Computed values

When an In atom (bonded to 6 O; 3.72 Å from the defect) at an O vacancy holding one H (charge -1; as H on metal; the missing O was bonded to 2 In and 1 Ga; nearest metals Ga at 1.5 Å, In at 1.7 Å, In at 2.3 Å, Ga at 3.8 Å and In at 3.9 Å) in amorphous In-Ga-Zn oxide (In:Ga:Zn = 2:1:1) is calculated with LAK on r²SCAN geometries (remark: such values missed their lab check, which had only other elements; a learned potential made the glass; metals trap two of the electrons, and in HSE06 such forms are almost never as stable as charge +1), the indium-115 quadrupolar coupling C_Q is 232 MHz.
When an In atom (bonded to 6 O; 2.59 Å from the defect) at interstitial H (charge -1; as a hydroxyl; nearest metals In at 2.6 Å, In at 2.6 Å, Zn at 2.7 Å, In at 2.8 Å and In at 2.8 Å) in amorphous indium gallium zinc oxide with an atomic ratio of In:Ga:Zn = 4:1:1 is calculated with HSE06 on r²SCAN geometries (remark: such values missed their lab check, which had only other elements; a learned potential made the glass; metals trap two of the electrons, and in HSE06 such forms are almost never as stable as charge +1), the indium-115 quadrupolar coupling C_Q is 169 MHz.
When an In atom (bonded to 5 O at 2.04 to 2.24 Å) (the higher in coupling of 2 such) in amorphous InGaZnO4 (cooled at 270 K/ps) (defect-free, quenched sample 3) is calculated with LAK on r²SCAN geometries (remark: such values missed their lab check, which had only other elements; a learned potential made the glass), the indium-115 quadrupolar coupling C_Q is 355 MHz.
We ran DFT (r2SCAN) on an In atom (bonded to 6 O; 3.31 Å from the defect) at an O vacancy holding two H (charge 0; as two H on metals; the missing O was bonded to 4 In; nearest metals In at 2.1 Å, In at 2.2 Å, In at 2.3 Å, In at 2.3 Å and In at 3.4 Å) in amorphous indium gallium zinc oxide with an atomic ratio of In:Ga:Zn = 10:1:1 (remark: such values missed their lab check, which had only other elements; a learned potential made the glass; the sign means little, as η is near 1) and found that its indium-115 quadrupolar coupling C_Q is 130 MHz and its EFG asymmetry parameter η is 0.90.